We ran ωB97M-V//PBE0-D3(BJ) on the gas-phase reaction AlH(CH3)I → Al(CH3) + HI (remark: this method missed its lab check on main-group barriers) and found that its activation enthalpy at 298 K (one step) is 259.2 kJ/mol. We ran HSE06 on a peroxide-type STH defect (q = +2) in a-InGaZnO (In/Ga/Zn = 3/2/1) (localized within a few Å of an O site at the valence band maximum, originally coordinated by three In at 2.01, 2.04 and 2.11 Å) (remark: a learned potential made the glass; not checked against measurements, and a related check on crystals missed; one site in one model) and found that its transition level below conduction band (+2/0) is 1.37 eV and its transition level above valence band (+2/0) is 1.02 eV. We ran transition-state theory on PBE0-D3(BJ) on the gas-phase reaction BH2(NHMe) → BH + MeNH2 (remark: not checked against measurements; the saddle lies below the separated products) and found that its log10 of the high-pressure rate constant in s⁻¹ (200 °C) is -40.5, its log10 of the high-pressure rate constant in s⁻¹ (300 °C) is -30.4 and its log10 of the high-pressure rate constant in s⁻¹ (400 °C) is -23.2. When the gas-phase reaction AlCl2(NiPr2) → AlCl2(NHiPr) + propene is calculated with transition-state theory on CCSD(T)//PBE0-D3(BJ) (remark: not checked against measurements), the log10 of the high-pressure rate constant in s⁻¹ (200 °C) is -19.4, the log10 of the high-pressure rate constant in s⁻¹ (300 °C) is -13.7 and the log10 of the high-pressure rate constant in s⁻¹ (400 °C) is -9.6. When Cu adsorbed on free-standing monolayer 1T-SnS2 is calculated with HSE06 (remark: such sites, shapes and spins missed their lab check), the net spin moment (charge -1) is 0.0 μB, the distance from the Cu atom to its nearest neighbour, S (charge -1) is 2.27 Å, the height of the Cu atom above the sheet's outer atomic plane (charge -1) is 0.26 Å and the Bader charge of the Cu atom (charge -1) is 0.42 e. When an O atom (bonded to 2 Ga and 1 Zn; 3.09 Å from the defect) at interstitial H (charge -1; as a hydroxyl; nearest metals In at 2.7 Å, In at 2.8 Å, In at 2.8 Å, Ga at 2.9 Å and Zn at 3.3 Å) in non-crystalline In–Ga–Zn oxide with [In]:[Ga]:[Zn] = 3:1:2 is calculated with r²SCAN (remark: such values missed their lab check; a learned potential made the glass; it may ionize in a larger cell; metals trap two of the electrons, and in HSE06 such forms are almost never as stable as charge +1), the quadrupole coupling C_Q of ¹⁷O is 4.78 MHz and the field-gradient asymmetry η is 0.14. When fcc Cu Σ7 (321)[-111] symmetrical tilt boundary containing Co (substitutional at a Cu site 3.5 Å from the GB plane, one solute per 0.96 nm²) is calculated with r²SCAN (remark: this method missed its lab check), the segregation energy from a substitutional site in bulk Cu (negative if bound) is 0.00 eV. We ran r²SCAN+rVV10 on one Xe atom in amorphous SiOCN network in which 11% of the atoms are hydrogen (simulation cell Si40O40N18C10H14) (lowest-energy site in one cell, centered 2.95 Å from the nearest atom of the pristine glass, shortest contact Xe–H 2.97 Å) (remark: not checked against measurements; the glass is a bond-switching model) and found that its solution energy (from the free gas, negative if bound) is -0.40 eV and its zero-point correction to the solution energy is 0.01 eV. When the ligand transfer F* + SiHCl(CH3)2 → Cl* + SiHF(CH3)2, which hands Cl to a top La atom (originally bonded to 9 F) on LaF3(0001) slab (1.33 nm^2 surface supercell) is calculated with ωB97M-V//r²SCAN+rVV10 (remark: r2SCAN+rVV10 missed its lab check on barriers), the activation barrier (from the adsorbed state) is 0.57 eV, the transition-state energy (relative to the separated reactants) is -0.08 eV and the reverse barrier (from the adsorbed products) is 0.20 eV. When an ordered monolayer of the phosphonic acid C4H11O3P (R-PO(OH)2 → RPO3H* + ½ H2, R = butyl) on bare Au(111) (3.43 molecules per nm², 1 per cell) is calculated with r²SCAN+rVV10 on rev-vdW-DF2 geometries (remark: not checked against measurements; without the herringbone reconstruction), the reaction energy per molecule (from the uncoated surface and the gas, negative if favourable) is -0.81 eV and the work function of the uncoated surface is 5.26 eV. When aqueous [Co(C2H8N2)(H2O)4]³⁺ (octahedral, singlet, ligand bound by 2 amine N; ligand, in any protonation state: ethylenediamine) is calculated with B3LYP-D4/C-PCM with no outer waters, the highest harmonic wavenumber is 3785 cm-1. When a H_i center in β-Si3N4 [#176] (1E20 defects/cc, defect charge +1, free-carrier scattering off) is calculated with r²SCAN + T-matrix and Boltzmann transport (remark: this method missed its lab check on dopants that give free carriers; the defect's scattering is probably a little low; this method makes the pure crystal's conductivity far too high), the lattice thermal conductivity at 300 K (perpendicular to c) is 127 W/(m K) and the lattice thermal conductivity at 300 K (along c) is 278 W/(m K).